formula & space group & system & functional & ionization potential (IP) [eV] \\
\hline
Ca2RuO4 & Pbca & (001) surface, ending in O over Ca, from the bulk band edges & HSE06 & 3.7 \\